DFT results

compound & symmetry & lab value & functional & result \\
\hline
monoclinic MoB2O6 & P2_1, No. 4 & - & r2SCAN+rVV10 & density 3.52 g cm⁻³; crystal binding energy relative to isolated atoms 6.19 eV atom⁻¹ \\
trigonal calcium copper telluride CaCu2Te2 & P-3m1, No. 164 & - & r2SCAN+rVV10 & density 5.98 g cm⁻³; decomposition energy (negative if stable) 87 meV/atom; crystal binding energy relative to isolated atoms 3.81 eV atom⁻¹ \\
tetragonal Mg-Pt-Ga compound MgPt2Ga & I4/mmm, No. 139 & - & r²SCAN & density 13.46 g cm⁻³; decomposition energy (negative if stable) 20 meV/atom; crystal binding energy relative to isolated atoms 4.78 eV atom⁻¹; total DOS at the Fermi energy 0.20 per eV per atom \\
hexagonal Zr3N2Cl2 & P6_3/mmc, No. 194 & - & r²SCAN & density 5.17 g cm⁻³; decomposition energy (negative if stable) 64 meV/atom; crystal binding energy relative to isolated atoms 6.07 eV atom⁻¹; total DOS at the Fermi energy 0.18 per eV per atom \\
trigonal yttrium bismuth selenide Y3Bi2Se & P-3m1, No. 164 & - & r2SCAN+rVV10 & density 7.39 g cm⁻³; decomposition energy (negative if stable) 18 meV/atom; crystal binding energy relative to isolated atoms 4.89 eV atom⁻¹; total DOS at the Fermi energy 0.28 per eV per atom \\
orthorhombic AgHg2BS4 & Pmn2_1, No. 31 & - & r²SCAN & density 6.46 g cm⁻³; decomposition energy (negative if stable) 29 meV/atom; crystal binding energy relative to isolated atoms 3.00 eV atom⁻¹ \\
monoclinic Cu16Cd8RuSi7Te8S24 & Cm, No. 8 & - & r2SCANh & density 4.92 g cm⁻³; decomposition energy (negative if stable) 83 meV/atom \\
trigonal Ni-Pt compound NiPt2 & P-3m1, No. 164 & - & r²SCAN & density 17.59 g cm⁻³; crystal binding energy relative to isolated atoms 5.47 eV atom⁻¹; total DOS at the Fermi energy 0.485 per eV per atom \\
tetragonal lead gold oxide PbAu2O4 & I4_1/a, No. 88 & - & r²SCAN & density 10.99 g cm⁻³; decomposition energy (negative if stable) -99 meV/atom; crystal binding energy relative to isolated atoms 3.56 eV atom⁻¹ \\
cubic Mg-V-Rh-Al compound Mg2VRh4Al & Fd-3m, No. 227 & - & GGA-PBEsol & density 8.15 g cm⁻³; decomposition energy (negative if stable) 27 meV/atom; total DOS at the Fermi energy 0.32 per eV per atom \\
orthorhombic Zn2VO4F & Pmn2_1, No. 31 & - & r2SCAN+rVV10 & density 3.26 g cm⁻³; decomposition energy (negative if stable) 165 meV/atom; crystal binding energy relative to isolated atoms 4.68 eV atom⁻¹ \\
rhombohedral Ca16Bi12Sc15TaS20 & R3m, No. 160 & - & r2SCAN+rVV10 & density 5.15 g cm⁻³; decomposition energy (negative if stable) 81 meV/atom; crystal binding energy relative to isolated atoms 4.83 eV atom⁻¹; total DOS at the Fermi energy 0.17 per eV per atom \\
trigonal gadolinium indium gallium fluoride GdIn3Ga8F36 & P3, No. 143 & - & r²SCAN & density 4.47 g cm⁻³; decomposition energy (negative if stable) 34 meV/atom; crystal binding energy relative to isolated atoms 4.34 eV atom⁻¹ \\
hexagonal Ni-Pt-Bi compound NiPt2Bi3 & P6_3/mmc, No. 194 & - & r²SCAN & density 13.67 g cm⁻³; decomposition energy (negative if stable) 53 meV/atom; crystal binding energy relative to isolated atoms 3.99 eV atom⁻¹; total DOS at the Fermi energy 0.47 per eV per atom \\
cubic barium sulfide BaS & Pm-3m, No. 221 & BaS (Fm-3m): cohesive energy 918 kJ/mol (heats of formation); BaS (cubic, Fm-3m): density 4.33 g/cm³ (theoretical density) & r²SCAN & density 4.99 g cm⁻³; decomposition energy (negative if stable) 190 meV/atom; crystal binding energy relative to isolated atoms 4.73 eV atom⁻¹ \\
triclinic Co16Si7BP8 & P1, No. 1 & - & r²SCAN & density 6.53 g cm⁻³; decomposition energy (negative if stable) 36 meV/atom; crystal binding energy relative to isolated atoms 4.89 eV atom⁻¹; total DOS at the Fermi energy 0.18 per eV per atom \\